Q: What does OFR2 give for Mo2VPb2Se10 in P-3m1, trigonal (remark: doubtful: it includes the strain energy of another functional's geometry)?
A: The formation energy is -0.3 eV per atom.

Task: estimate the MACE-MPA-0 (machine-learned potential) result for Ni3Fe4Mn in Pmm2, orthorhombic.
Answer: formation energy 0.0 eV per atom

Q: What does HSE06 hybrid DFT give for HgAg2Yb3Ge3 in Ima2, orthorhombic (remark: doubtful: it includes the strain energy of another functional's geometry)?
A: The formation energy is -0.4 eV per atom.

Q: What does GGA-PBEsol give for Cd7S5SeTe in R3m, rhombohedral?
A: The formation energy is -0.5 eV per atom.

Q: What does GGA-PBEsol give for AgRbC2 in P4/mmm, tetragonal?
A: The formation energy is 0.4 eV per atom.

Q: What does GGA-PBEsol give for CuTiSc in P4/nmm, tetragonal?
A: The formation energy is -0.1 eV per atom.

Q: What does r2SCAN+rVV10 give for Pt2TiS2Se4 in Cm, monoclinic (remark: doubtful: it includes the strain energy of another functional's geometry)?
A: The formation energy is -0.8 eV per atom.

Task: estimate the SevenNet-l3i5 (machine-learned potential) result for GaRhRuMn in R3m, rhombohedral.
Answer: formation energy -0.4 eV per atom